DFT results

Within rev-vdW-DF2//r2SCAN+rVV10, the reaction Ge2H6(g) → GeH3* + GeH3* (dissociative adsorption) at two bonded surface atoms (bare Si and bare Si) on otherwise H-terminated Si(110) (surface supercell of 1.25 nm²) (remark: r2SCAN+rVV10 missed its lab check on barriers) is found to have a barrier height referenced to the adsorbed state of 0.39 eV, a transition state energy with respect to the isolated reactants of -0.12 eV and an effective energy barrier (largest climb from any state to any later state on the path) of 0.39 eV.